Relaxed structures from a DFT study of a Ge dangling bond (backed by three Ge) near the interface of Al2O3 on Ge(001)

They can include metastable forms and reference structures, such as a clean host or a free molecule. Learned potentials proposed many of the starting structures, and made any amorphous part.

A reaction's end (Al52FGe96H4O90, net moment 1 μB), relaxed in r2SCAN:
243
Lattice="11.3521 0 0 0 11.3521 0 0.9681 0.4424 29.8057" pbc="T T T"
O 8.547 8.725 0.092
Ge 5.017 10.577 0.434
Ge 2.094 1.951 0.5
Ge 4.436 4.215 0.476
H 7.901 4.563 0.494
Ge 7.481 1.43 0.699
Ge 10.719 5.106 0.803
Ge 7.415 7.468 0.797
Ge 1.222 6.694 0.887
Ge 9.884 9.71 0.872
Ge 8.466 5.454 1.641
Ge 0.293 3.037 1.821
Ge 3.344 0.308 1.896
Ge 5.962 2.91 1.969
Ge 3.161 5.747 1.97
Ge 5.851 8.835 2.001
Ge 0.244 8.53 2.127
Ge 8.782 0.068 2.19
Ge 1.76 10.16 3.246
Ge 10.291 1.584 3.361
Ge 1.759 4.307 3.415
Ge 4.504 7.277 3.356
Ge 4.613 1.568 3.511
Ge 7.292 4.38 3.454
Ge 10.203 7.201 3.602
Ge 7.349 10.021 3.557
Ge 0.365 0.172 4.782
Ge 8.813 2.974 4.8
Ge 5.938 5.879 4.828
Ge 3.087 8.694 4.767
Ge 5.982 0.133 4.925
Ge 3.147 2.95 4.89
Ge 0.327 5.731 4.852
Ge 8.775 8.626 4.956
Ge 1.697 7.248 6.229
Ge 10.256 10.109 6.235
Ge 1.732 1.541 6.301
Ge 7.418 1.568 6.284
Ge 4.545 4.431 6.257
Ge 10.228 4.365 6.261
Ge 7.357 7.214 6.332
Ge 4.522 10.054 6.257
Ge 8.84 0.152 7.692
Ge 0.283 2.964 7.689
Ge 5.972 3 7.668
Ge 3.125 5.837 7.67
Ge 8.818 5.787 7.685
Ge 0.276 8.653 7.659
Ge 5.94 8.664 7.698
Ge 3.142 11.464 7.697
Ge 4.564 1.555 9.102
Ge 10.239 1.563 9.126
Ge 1.705 4.405 9.097
Ge 7.409 4.38 9.099
Ge 4.534 7.242 9.1
Ge 10.213 7.229 9.111
Ge 1.702 10.057 9.079
Ge 7.388 10.082 9.101
Ge 6.009 0.171 10.543
Ge 3.095 2.941 10.51
Ge 8.803 2.964 10.535
Ge 5.99 5.827 10.463
Ge 11.65 5.821 10.542
Ge 3.098 8.645 10.495
Ge 8.785 8.649 10.531
Ge 11.674 11.491 10.497
Ge 4.564 4.396 11.818
Ge 10.25 4.351 11.946
Ge 4.51 10.083 11.867
Ge 10.229 10.116 11.884
Ge 1.688 1.522 12
Ge 7.437 1.567 12.018
Ge 7.349 7.216 11.953
Ge 1.7 7.276 11.972
Ge 5.934 3.046 13.307
Ge 3.177 5.781 13.25
Ge 8.826 5.783 13.322
Ge 5.868 8.673 13.299
Ge 11.624 8.77 13.351
Ge 3.141 11.434 13.389
Ge 8.951 11.516 13.415
Ge 11.553 2.866 13.451
Ge 1.803 4.314 14.632
Ge 7.355 10.092 14.601
Ge 4.652 1.494 14.722
Ge 10.194 7.308 14.682
Ge 7.449 4.329 14.772
Ge 4.472 7.212 14.75
Ge 1.64 10.158 14.915
Ge 10.124 1.631 15.147
Ge 11.765 5.88 15.826
Ge 6.451 0.495 15.979
Ge 6.259 6.064 15.983
Ge 8.558 8.578 16.026
Ge 3.108 2.794 16.096
Ge 2.772 8.362 16.15
Ge 7.927 2.481 16.37
Ge 0.566 0.443 16.562
O 7.469 7.238 16.669
O 1.493 7.058 16.822
H 11.04 5.186 16.992
O 1.769 1.911 17.081
O 6.373 3.14 17.369
O 9.101 9.503 17.376
H 5.946 11.53 17.375
O 3.581 9.129 17.46
O 3.582 3.551 17.638
O 5.773 5.851 17.712
O 8.701 2.326 18.051
O 11.708 10.998 18.078
O 6.474 9.152 18.188
Al 5.245 4.226 18.39
Al 6.596 7.348 18.543
Al 1.838 3.144 18.566
Al 0.992 6.756 18.587
Al 4.781 9.176 18.682
O 1.684 5.085 18.805
Al 7.045 2.411 18.974
O 11.407 3.055 18.973
Al 8.348 9.368 18.985
O 5.773 1.275 19.211
O 1.272 8.326 19.185
O 10.749 6.205 19.326
O 8.136 7.573 19.387
Al 11.696 9.778 19.379
Al 9.863 2.215 19.53
O 5.054 7.677 19.57
O 6.604 3.953 19.724
O 4.361 4.773 19.821
O 10.061 9.16 19.831
O 4.452 10.395 19.919
Al 11.196 4.575 20.028
O 7.701 10.651 20.042
O 2.489 3.002 20.217
Al 6.018 11.292 20.214
O 8.103 1.884 20.34
Al 2.706 4.918 20.331
Al 9.784 7.431 20.326
O 10.257 0.69 20.546
O 9.762 3.735 20.674
O 1.354 10.697 20.688
Al 5.618 4.421 21.132
O 2.953 6.567 21.083
Al 3.092 10.475 21.081
O 1.057 4.957 21.28
Al 4.523 7.492 21.261
Al 8.538 11.659 21.347
Al 11.612 0.438 21.646
Al 8.4 3.116 21.6
O 5.652 6.121 21.691
O 11.168 7.372 21.717
O 8.775 6.965 21.812
Al 2.714 2.386 21.868
Al 1.395 6.603 21.929
O 3.444 0.65 22.012
O 3.508 8.987 21.993
O 6.261 11.524 21.988
O 4.559 3.296 22.057
O 6.243 8.509 22.105
O 0.958 1.892 22.318
O 7.254 4.201 22.34
Al 7.071 6.973 22.278
O 8.807 1.667 22.567
O 8.497 10.333 22.677
Al 4.903 0.6 23.059
Al 10.037 7.091 23.055
Al 6.757 9.863 23.111
O 11.262 10.883 23.146
O 2.565 3.25 23.491
O 1.717 6.692 23.592
Al 3.847 9.062 23.749
Al 4.286 3.459 23.807
O 7.393 6.432 23.947
O 5.104 10.374 23.861
Al 9.755 10.242 23.977
Al 0.889 2.69 24.052
Al 7.108 4.577 24.102
O 10.385 5.774 24.231
O 10.002 8.446 24.174
O 4.822 1.829 24.309
Al 8.86 1.83 24.278
O 10.29 2.89 24.418
O 4.434 7.593 24.369
O 5.299 4.769 24.518
Al 1.041 10.904 24.547
O 7.369 2.752 24.587
O 2.578 10.002 24.631
Al 12.133 5.91 24.733
O 7.131 9.115 24.836
O 1.309 1.223 25.048
O 9.018 11.569 24.997
O 0.876 4.228 25.199
Al 9.933 4.39 25.397
Al 4.889 6.337 25.428
Al 7.638 7.46 25.368
O 11.211 10.062 25.572
O 8.152 4.708 25.677
Al 10.723 8.24 25.941
Al 5.158 1.471 26.053
O 12.018 6.958 26.154
O 6.563 11.734 26.183
Al 7.294 3.24 26.344
Al 6.415 9.975 26.272
O 3.717 0.555 26.444
O 9.043 7.629 26.401
Al 3.234 10.123 26.356
O 6.329 6.877 26.459
O 2.783 3.069 26.635
Al 2.122 1.426 26.746
O 3.77 5.864 26.715
Al 8.386 11.682 26.737
O 5.632 2.992 26.82
O 8.482 2.143 26.962
Al 0.91 3.829 26.984
O 10.446 4.007 27.039
O 2.751 8.482 26.963
O 4.875 9.583 26.961
O 1.691 10.954 27.223
Al 2.127 6.803 27.306
O 7.915 9.969 27.319
Al 11.261 10.571 27.425
O 11.954 2.15 27.512
Al 3.507 4.31 27.587
O 10.705 8.913 27.646
O 9.986 11.745 27.569
Al 10.142 2.27 27.774
O 1.821 5.038 27.903
Al 8.979 8.66 27.923
Al 6.376 6.819 28.263
Al 3.885 8.609 28.417
O 6.265 5.178 28.866
O 7.942 7.524 28.871
H 5.561 10.509 28.889
O 2.643 1.34 28.981
F 11.001 5.944 29.028
O 2.544 7.338 28.995
Al 2.138 11.027 28.989
O 5.221 7.756 29.077
O 11.773 10.788 29.306
O 3.998 3.75 29.362
O 9.639 2.573 29.458
O 3.302 9.909 29.454
O 7.306 0.765 29.683

A reaction's end (Al52FGe96H4O90, net moment 1 μB), relaxed in r2SCAN:
243
Lattice="11.3521 0 0 0 11.3521 0 0.9681 0.4424 29.8057" pbc="T T T"
O 8.538 8.749 0.065
Ge 5.049 10.59 0.418
Ge 2.099 1.997 0.485
Ge 4.418 4.265 0.468
Ge 7.467 1.44 0.74
Ge 7.467 7.463 0.836
Ge 10.623 5.026 0.875
Ge 1.142 6.649 0.853
Ge 9.875 9.718 0.889
Ge 3.333 0.31 1.846
Ge 0.267 2.989 1.83
Ge 5.958 2.967 1.933
Ge 3.103 5.757 1.97
Ge 5.83 8.812 1.978
Ge 0.234 8.525 2.129
Ge 8.771 0.073 2.216
Ge 8.806 5.906 2.197
Ge 1.761 10.159 3.256
Ge 10.274 1.582 3.401
Ge 1.703 4.32 3.418
Ge 7.313 4.42 3.414
Ge 4.47 7.278 3.354
Ge 4.594 1.604 3.478
Ge 7.315 10.017 3.556
Ge 10.181 7.283 3.681
Ge 0.347 0.158 4.793
Ge 8.771 2.976 4.801
Ge 5.909 5.868 4.809
Ge 3.059 8.681 4.779
Ge 5.944 0.15 4.906
Ge 3.113 2.961 4.879
Ge 0.297 5.759 4.885
Ge 8.746 8.687 5.014
Ge 1.713 1.542 6.3
Ge 7.383 1.573 6.287
Ge 4.517 4.434 6.254
Ge 10.191 4.37 6.264
Ge 1.686 7.249 6.261
Ge 7.324 7.214 6.327
Ge 4.495 10.061 6.25
Ge 10.238 10.139 6.281
Ge 3.118 0.113 7.702
Ge 8.805 0.168 7.707
Ge 0.255 2.965 7.686
Ge 5.93 2.995 7.668
Ge 3.099 5.826 7.679
Ge 8.784 5.791 7.691
Ge 11.6 8.649 7.673
Ge 5.91 8.667 7.695
Ge 4.535 1.556 9.113
Ge 10.209 1.572 9.134
Ge 1.678 4.401 9.104
Ge 7.37 4.379 9.098
Ge 4.505 7.243 9.099
Ge 10.184 7.229 9.121
Ge 1.672 10.06 9.085
Ge 7.361 10.081 9.105
Ge 5.977 0.165 10.545
Ge 3.054 2.929 10.514
Ge 8.771 2.97 10.537
Ge 5.956 5.828 10.464
Ge 11.619 5.814 10.544
Ge 3.068 8.645 10.496
Ge 8.752 8.645 10.533
Ge 11.642 11.493 10.503
Ge 4.529 4.391 11.814
Ge 4.479 10.081 11.871
Ge 10.197 10.113 11.887
Ge 1.654 1.521 12.013
Ge 7.407 1.564 12.016
Ge 10.219 4.35 11.952
Ge 7.318 7.214 11.955
Ge 1.669 7.274 11.972
Ge 3.143 5.774 13.249
Ge 5.905 3.046 13.304
Ge 8.79 5.775 13.318
Ge 5.833 8.664 13.295
Ge 11.596 8.767 13.353
Ge 3.108 11.428 13.389
Ge 8.915 11.51 13.418
Ge 11.513 2.861 13.458
Ge 1.769 4.31 14.633
Ge 7.313 10.086 14.6
Ge 4.625 1.491 14.714
Ge 4.447 7.201 14.748
Ge 10.162 7.298 14.672
Ge 7.432 4.311 14.776
Ge 1.624 10.15 14.92
Ge 10.102 1.615 15.155
Ge 11.727 5.872 15.823
Ge 6.416 0.492 15.98
Ge 6.234 6.048 15.973
Ge 8.532 8.573 16.009
Ge 3.084 2.789 16.088
Ge 2.755 8.352 16.148
Ge 7.93 2.452 16.364
Ge 0.551 0.429 16.563
O 7.436 7.237 16.668
O 1.457 7.056 16.82
H 11.009 5.184 16.998
O 1.754 1.901 17.085
O 6.366 3.128 17.383
O 9.09 9.495 17.36
H 5.881 11.499 17.358
O 3.561 9.104 17.474
O 3.565 3.543 17.637
O 5.755 5.841 17.709
O 8.697 2.316 18.062
O 11.705 10.999 18.093
O 6.471 9.159 18.187
Al 5.239 4.214 18.379
Al 6.596 7.342 18.512
Al 1.838 3.135 18.558
Al 0.976 6.754 18.572
Al 4.777 9.171 18.676
O 1.671 5.083 18.807
Al 7.043 2.413 18.977
O 11.408 3.052 18.977
Al 8.33 9.374 18.962
O 1.259 8.312 19.205
O 5.757 1.301 19.254
O 10.736 6.202 19.319
O 8.131 7.574 19.369
Al 11.69 9.773 19.377
Al 9.866 2.217 19.521
O 5.067 7.673 19.565
O 6.623 3.962 19.731
O 4.361 4.755 19.821
O 10.047 9.169 19.817
O 4.452 10.388 19.92
Al 11.2 4.577 20.02
O 7.699 10.657 20.035
O 2.481 3.007 20.223
Al 6.015 11.291 20.211
O 8.103 1.879 20.35
Al 2.702 4.924 20.318
Al 9.77 7.439 20.289
O 10.267 0.694 20.55
O 9.769 3.735 20.678
O 1.355 10.692 20.699
Al 5.618 4.416 21.119
O 2.966 6.575 21.058
Al 3.094 10.469 21.081
O 1.054 4.982 21.28
Al 4.535 7.492 21.252
Al 8.552 11.663 21.328
Al 11.622 0.441 21.648
Al 8.405 3.115 21.596
O 5.65 6.109 21.7
O 11.175 7.417 21.684
O 8.774 6.979 21.796
Al 2.736 2.385 21.862
Al 1.402 6.645 21.883
O 3.449 0.646 22.018
O 3.514 8.987 22.003
O 6.26 11.501 21.994
O 4.576 3.281 22.056
O 6.241 8.497 22.102
O 0.973 1.892 22.332
Al 7.073 6.962 22.271
O 7.262 4.192 22.353
O 8.837 1.667 22.571
O 8.502 10.336 22.66
Al 10.05 7.139 23.005
Al 4.907 0.589 23.062
Al 6.757 9.863 23.086
O 11.274 10.897 23.165
O 2.593 3.241 23.5
O 1.739 6.744 23.547
Al 4.313 3.447 23.802
Al 3.847 9.063 23.759
O 7.399 6.419 23.945
Al 9.756 10.242 23.942
O 5.115 10.368 23.877
Al 0.923 2.685 24.044
Al 7.1 4.566 24.102
O 10.415 5.807 24.151
O 10.008 8.46 24.164
O 4.851 1.821 24.316
Al 8.891 1.82 24.279
O 4.438 7.597 24.389
O 10.302 2.902 24.454
O 5.303 4.759 24.539
O 7.403 2.735 24.591
O 2.595 10.04 24.637
Al 1.047 10.921 24.572
Al 0.815 5.94 24.675
O 7.152 9.104 24.812
O 9.063 11.553 24.998
O 1.319 1.244 25.079
O 0.874 4.25 25.152
Al 9.93 4.464 25.259
Al 4.9 6.341 25.439
Al 7.649 7.456 25.358
O 11.249 10.038 25.605
O 8.18 4.699 25.663
Al 10.726 8.236 25.918
Al 5.21 1.458 26.056
O 12.037 6.977 26.101
Al 6.423 9.944 26.247
O 6.609 11.706 26.174
Al 7.366 3.203 26.341
O 9.062 7.594 26.392
Al 3.248 10.178 26.36
O 3.73 0.613 26.471
O 6.347 6.879 26.46
O 2.719 3.14 26.702
O 3.744 5.907 26.712
Al 8.403 11.614 26.714
Al 2.12 1.463 26.799
O 5.728 2.941 26.83
O 8.611 2.118 26.921
Al 0.957 3.896 26.928
O 4.875 9.603 26.928
O 10.498 4.41 26.968
O 2.73 8.55 26.966
O 1.692 11.007 27.235
Al 2.119 6.881 27.283
O 7.925 9.906 27.295
O 11.814 2.261 27.416
Al 11.311 10.473 27.454
Al 3.437 4.411 27.644
O 9.977 11.597 27.625
H 10.246 5.025 27.677
O 10.739 8.825 27.655
Al 10.133 2.007 27.897
O 1.75 5.135 27.898
Al 9.003 8.623 27.948
Al 6.406 6.83 28.273
Al 3.889 8.644 28.418
O 2.534 1.428 28.931
O 6.283 5.195 28.863
O 8.007 7.452 28.903
H 5.617 10.528 28.863
O 2.537 7.381 28.981
O 5.242 7.791 29.038
Al 2.149 11.077 29.012
F 10.696 5.708 29.138
O 3.982 3.83 29.312
O 11.792 10.762 29.307
O 3.342 9.975 29.425
O 9.636 2.575 29.464
O 7.356 0.766 29.655

A reaction's end (Al52FGe96H4O90, net moment 1 μB), relaxed in r2SCAN under constraints:
243
Lattice="11.3521 0 0 0 11.3521 0 0.9681 0.4424 29.8057" pbc="T T T"
O 8.536 8.712 0.082
Ge 5.06 10.536 0.436
Ge 2.066 1.944 0.548
Ge 4.405 4.232 0.49
Ge 7.482 1.42 0.703
Ge 10.659 4.81 0.67
Ge 1.083 6.535 0.838
Ge 7.467 7.413 0.821
Ge 9.88 9.678 0.877
Ge 3.377 0.287 1.877
Ge 5.977 2.927 1.927
Ge 0.34 3.014 1.977
Ge 3.111 5.762 1.952
Ge 8.872 5.787 2.032
Ge 5.879 8.786 2.007
Ge 0.249 8.465 2.088
Ge 8.799 0.058 2.187
Ge 1.767 10.114 3.225
Ge 4.495 7.256 3.35
Ge 10.306 1.537 3.408
Ge 7.36 4.4 3.364
Ge 4.638 1.577 3.498
Ge 1.803 4.324 3.482
Ge 10.182 7.19 3.595
Ge 7.363 10.009 3.556
Ge 0.384 0.122 4.795
Ge 8.816 2.967 4.785
Ge 5.961 5.849 4.785
Ge 3.097 8.68 4.77
Ge 5.996 0.13 4.916
Ge 3.192 2.943 4.917
Ge 0.327 5.743 4.869
Ge 8.793 8.631 4.966
Ge 1.708 7.24 6.241
Ge 4.532 10.051 6.248
Ge 1.752 1.522 6.293
Ge 7.432 1.562 6.28
Ge 4.59 4.421 6.267
Ge 10.232 4.356 6.256
Ge 7.362 7.199 6.309
Ge 10.272 10.087 6.258
Ge 8.856 0.147 7.69
Ge 0.294 2.95 7.676
Ge 6 2.989 7.682
Ge 3.145 5.828 7.663
Ge 8.824 5.78 7.679
Ge 0.293 8.639 7.68
Ge 5.949 8.652 7.683
Ge 3.157 11.455 7.7
Ge 4.577 1.548 9.104
Ge 10.251 1.559 9.124
Ge 1.717 4.395 9.086
Ge 7.427 4.376 9.107
Ge 4.544 7.239 9.096
Ge 10.221 7.216 9.114
Ge 1.715 10.053 9.086
Ge 7.397 10.072 9.091
Ge 6.021 0.161 10.54
Ge 3.103 2.935 10.508
Ge 8.82 2.961 10.538
Ge 5.998 5.824 10.461
Ge 11.661 5.809 10.539
Ge 3.109 8.64 10.498
Ge 8.793 8.643 10.527
Ge 11.684 11.488 10.498
Ge 4.57 4.394 11.815
Ge 4.519 10.079 11.868
Ge 10.236 10.112 11.881
Ge 1.695 1.521 12.001
Ge 7.446 1.563 12.015
Ge 10.263 4.345 11.951
Ge 7.356 7.213 11.952
Ge 1.706 7.271 11.97
Ge 3.183 5.778 13.248
Ge 5.94 3.043 13.305
Ge 8.833 5.779 13.32
Ge 5.876 8.67 13.299
Ge 11.628 8.766 13.348
Ge 3.148 11.432 13.388
Ge 8.959 11.514 13.413
Ge 11.562 2.863 13.456
Ge 1.81 4.315 14.633
Ge 7.36 10.094 14.597
Ge 4.655 1.494 14.724
Ge 4.474 7.213 14.748
Ge 10.195 7.308 14.681
Ge 7.452 4.33 14.771
Ge 1.642 10.16 14.912
Ge 10.127 1.631 15.148
Ge 11.769 5.882 15.822
Ge 6.459 0.499 15.975
Ge 6.258 6.064 15.982
Ge 8.56 8.581 16.024
Ge 3.111 2.795 16.098
Ge 2.775 8.367 16.147
Ge 7.932 2.484 16.371
Ge 0.566 0.444 16.562
O 7.461 7.247 16.671
O 1.492 7.065 16.82
H 11.046 5.189 16.991
O 1.767 1.915 17.084
O 6.371 3.143 17.374
O 9.097 9.509 17.376
H 5.959 11.528 17.37
O 3.576 9.134 17.464
O 3.579 3.554 17.642
O 5.77 5.855 17.712
O 8.697 2.328 18.058
O 11.707 11.005 18.082
O 6.47 9.164 18.191
Al 5.242 4.23 18.389
Al 6.593 7.356 18.533
Al 1.834 3.149 18.564
Al 0.984 6.763 18.579
Al 4.777 9.185 18.684
O 1.678 5.092 18.801
Al 7.039 2.415 18.976
O 11.402 3.062 18.976
Al 8.338 9.38 18.981
O 5.763 1.285 19.223
O 1.261 8.329 19.191
O 10.741 6.212 19.32
O 8.131 7.582 19.381
Al 11.689 9.785 19.378
Al 9.858 2.223 19.531
O 5.053 7.684 19.569
O 6.602 3.959 19.729
O 4.357 4.777 19.822
O 10.052 9.172 19.83
O 4.445 10.398 19.927
Al 11.189 4.584 20.024
O 7.694 10.661 20.047
O 2.482 3.013 20.22
Al 6.01 11.299 20.22
O 8.095 1.89 20.348
Al 2.699 4.93 20.323
Al 9.773 7.441 20.313
O 10.252 0.701 20.551
O 9.756 3.745 20.677
O 1.347 10.704 20.693
Al 5.61 4.429 21.131
O 2.946 6.582 21.068
Al 3.084 10.481 21.087
Al 8.535 0.318 21.349
O 1.049 4.973 21.276
Al 4.516 7.504 21.258
Al 11.608 0.449 21.648
Al 8.392 3.126 21.602
O 5.638 6.128 21.697
O 11.157 7.39 21.706
O 8.761 6.98 21.806
Al 2.713 2.399 21.869
Al 1.387 6.626 21.909
O 3.433 0.66 22.017
O 3.497 8.994 22.005
O 6.251 11.53 21.995
O 4.554 3.301 22.063
O 6.228 8.516 22.108
O 0.951 1.908 22.321
O 7.244 4.212 22.341
Al 7.058 6.982 22.277
O 8.811 1.681 22.576
O 8.487 10.345 22.678
Al 10.025 7.118 23.037
Al 4.891 0.606 23.064
Al 6.744 9.873 23.111
O 11.259 10.902 23.153
O 2.562 3.261 23.5
O 1.719 6.71 23.572
Al 4.284 3.463 23.812
Al 3.834 9.07 23.763
O 7.375 6.438 23.947
O 5.092 10.382 23.866
Al 0.886 2.696 24.045
Al 9.749 10.255 23.971
Al 7.087 4.588 24.099
O 10.378 5.791 24.199
O 9.997 8.463 24.165
O 4.812 1.831 24.321
Al 8.848 1.835 24.291
O 4.41 7.6 24.396
O 10.279 2.894 24.456
O 5.281 4.775 24.536
O 7.356 2.762 24.576
O 2.573 10.03 24.643
Al 1.032 10.921 24.559
Al 12.126 5.936 24.706
O 7.111 9.117 24.833
O 9.014 11.568 25
O 1.311 1.244 25.051
O 0.846 4.249 25.183
Al 9.922 4.426 25.353
Al 7.604 7.463 25.371
Al 4.857 6.34 25.452
O 11.199 10.076 25.579
O 8.15 4.715 25.668
Al 10.692 8.254 25.929
Al 5.168 1.469 26.063
O 12 6.984 26.122
O 6.568 11.726 26.19
Al 7.298 3.24 26.331
Al 6.406 9.965 26.28
O 9.018 7.629 26.385
Al 3.226 10.161 26.371
O 3.703 0.599 26.475
O 6.302 6.878 26.472
O 2.719 3.123 26.703
O 3.713 5.886 26.733
Al 8.378 11.657 26.735
Al 2.095 1.453 26.763
O 5.66 2.97 26.83
O 8.524 2.149 26.903
Al 0.91 3.861 26.953
O 2.713 8.531 26.974
O 4.856 9.601 26.955
O 10.43 4.184 27.066
O 1.664 10.997 27.227
Al 2.086 6.864 27.292
O 7.91 9.942 27.316
O 11.864 2.199 27.433
Al 11.246 10.552 27.438
O 10.691 8.897 27.638
O 9.959 11.719 27.603
Al 3.42 4.376 27.666
Al 10.11 2.211 27.799
O 1.717 5.109 27.911
H 10.201 5.208 27.876
Al 8.97 8.619 27.943
Al 6.342 6.829 28.285
Al 3.834 8.627 28.446
F 10.135 6.035 28.523
O 6.223 5.182 28.866
O 7.897 7.523 28.91
H 5.591 10.471 28.894
O 2.522 1.398 29
O 2.488 7.364 28.988
Al 2.107 11.06 28.999
O 5.168 7.757 29.077
O 11.751 10.771 29.301
O 9.599 2.615 29.437
O 3.937 3.78 29.388
O 3.294 9.965 29.447
O 7.342 0.732 29.67
